Calculated properties

KInAs (C2/m) by DFT-r2SCAN => calculated electronic band gap 0.64 eV
Cr2B3 (Cmcm) by MACE-MPA-0 (machine-learned potential) => Voigt–Reuss–Hill shear modulus 213.4 GPa, E_VRH 519.4 GPa, Voigt-Reuss-Hill Poisson ratio ν_VRH 0.217, polycrystalline longitudinal elastic wave velocity vl 10.07 km s⁻¹, aggregate shear-wave velocity VS 6.053 km s⁻¹, Debye temperature from elastic constants 1006 K
hexagonal Cr2N, +1% uniaxial strain along [1-100] by DFT-PBEsol => density of states within about 0.2 eV of the Fermi energy 1.022 states/eV per atom, total energy per atom referenced to zero strain 0.918 meV per atom, σ_uniaxial (tensile > 0) 3.577 GPa
VRuCoSi3 (Pmm2) by HSEsol => calculated electronic band gap 0.00 eV
AlGaTe2 (P4/nmm), -1.5% biaxial strain in the (001) plane, other dimensions held by DFT-r2SCAN => calculated electronic band gap 0.00 eV
Fe2PtNiN (P4/mmm), at 10 GPa by MACE-MPA-0 (machine-learned potential) => mean atomic volume 10.6 Å^3/atom
Pt3Mg7 (Im-3m) by DFT-PBEsol (remark: doubtful) => density of states within about 0.4 eV of the Fermi energy 0.357 states/eV per atom
SrCd3Al2 (P6/mmm), on the lattice of SrAg3Al2 by MS-PBEl => density of states within about 0.2 eV of the Fermi energy 0.289 states/eV per atom
SnO (Pca21), -1.5% uniaxial strain along [100] by LAK => calculated electronic band gap 1.99 eV; vs experimental value: unstrained SnO (P4/nmm): band gap = 0.7 eV (indirect, approximate)
Ni4IrCu2 (C2/m) by DFT-HSE06 => mean atomic volume 11.4 Å^3/atom
PbSnSe2 (Amm2) by MN15 => calculated electronic band gap 2.08 eV
TiRuPt2Si5 (P3m1) by DFT-r2SCAN (remark: doubtful: two programs disagree under PBEsol) => real refractive index (193 nm) 2.312
VRuCoPd (Pmmm) by DFT-PBEsol => lowest zone-centre optic mode frequency (negative when imaginary) 53.77 cm^-1
MnGeO2 (Cmc21), +2% biaxial strain in the (010) plane by rev-vdW-DF2 => calculated electronic band gap 0.39 eV
Ge4STe3 (R3m) by DFT-r2SCAN => conduction-band effective mass 0.27 m_0
TiRuAl2 (F-43m), +2.25% biaxial strain in the (111) plane by ωB97X => calculated direct band gap 4.389 eV